DFT results

Crystal; Symmetry; Functional; Enthalpy of formation [eV/atom]
KCuZrTe3; No. 63; r²SCAN+rVV10; -0.95
TaMoC2; No. 194; r2SCAN; -0.30
La2SbTe; No. 123; r²SCAN+rVV10; -1.72
Ti4MoN5; I4/m; r2SCAN; -1.62
CuNiAlBr6; No. 146; r2SCAN; -0.85
Al2CO; No. 33; r2SCAN; -1.42
Cu2Al2W3MoO16; No. 1; HSE06; -2.05
YOsIr; No. 74; r2SCAN; -0.59
Pb3Zr6N4; No. 194; r2SCAN; -1.24
Mg2Pd6B; No. 225; r2SCAN; -0.60
LiGeSeS; No. 12; r²SCAN+D4; -0.73
Hg4Zr11N10; No. 166; r2SCAN; -1.56
Ta2Nb2W3As2; No. 139; r2SCAN; -0.30
Cs2CuTaSe4; No. 70; r²SCAN+rVV10; -1.16
LiCuO2; No. 12; r²SCAN+U+rVV10; -1.22
MgHfAs2; No. 164; r2SCAN; -0.97
SrLa12Sn2TcO24; No. 1; r2SCAN; -3.25
Tl2SnTe5; No. 140; r²SCAN+rVV10; -0.24
Na6SbP; I41/amd; HSE06; -0.41
Hf3Os2Sb2; No. 139; r2SCAN; -0.53
Cu2Zn3Br8; No. 81; r²SCAN+rVV10; -0.75
Nb2InB; Cmcm; r2SCAN; -0.31
Li4Fe3CrO8; No. 51; r²SCAN+U; -2.04
Zn15Sn2Ge15As32; No. 81; HSE06; -0.19